compound	space group	system	theory	remark	result
NbAu₃Zn₂	P4/mmm	-	r2SCAN	-	density of states within about 0.2 eV of the Fermi level 0.387 states/eV per atom
Ta4SnC2As	P-6m2	-	PBEsol	-	elastic constant C33 312.1 GPa; elastic constant C44 132.2 GPa; Poisson's ratio (Hill average) 0.294; longitudinal speed of sound in a polycrystal 5.018 km/s; transverse speed of sound in a polycrystal 2.711 km/s; elastic Debye temperature 368.0 K
KTlInTiCl₆	R3	under biaxial strain of +2% in the (112̄0) plane, other dimensions fixed	r2SCAN	-	net moment 0.10 μB per atom
Ti₃Ru₃IrPt₂Sn₃	Imm2	uniaxially strained by +1.5% along [100]	MACE-MPA-0 (machine-learned potential)	-	volume 16.0 Å³ per atom
Co2Ir4GaAl	P4/mmm	-	r²SCAN+rVV10	-	elastic constant C13 209.6 GPa; elastic constant C33 373.1 GPa; elastic constant C44 144.1 GPa; largest spin moment on one atom 2.298 μB; orbital moment of the most magnetic element 0.113 μB; Poisson's ratio (Hill average) 0.322
MnAlSbS	R3m	-	HSE06	not the ground state	net moment 1.25 μB per atom
Sr₃RuO₆	C2/m	uniaxially strained by -1.5% along [100]	HSE06	-	largest spin moment on one atom 1.446 μB
Sc6WO12	R-3	+2.4% biaxial strain in the (0001) plane	PBEsol	doubtful: two programs disagree under PBEsol	energy relative to the unstrained cell 11.34 meV/atom
Hf₂PdNi₃Al₂	P3m1	-	MACE-MPA-0 (machine-learned potential)	without LO-TO splitting	top optical phonon 336 cm⁻¹
HfPt2	I4/mmm	-	PBEsol	-	lowest optical phonon at the zone centre (negative if imaginary) 89.57 cm⁻¹
Sc₂Si₄O₁₁	P1̄	-	HSE06+D3	-	mean electron mass 1.18 electron masses
In5N3As2	I4/mmm	-	LDA	doubtful: it includes the strain energy of another functional's geometry	energy of formation 0.19 eV per atom
Sr2AgCuS2F2	P-4m2	-	AM05	-	hole mass (harmonic mean over directions) 0.883 m_e
Zr₅Pt₃	P4̄m2	-	r2SCAN	-	volume 19.1 Å³ per atom
Ni₂Pd₄Co₃In₃	P3m1	-	rSCAN	-	density of states within about 0.4 eV of the Fermi level 0.660 states/eV per atom; spin polarisation near the Fermi level -38.17 %; largest spin moment on one atom 2.087 μB
La2SiBr2	R-3m	-	rVV10	-	mean electron mass 0.34 electron masses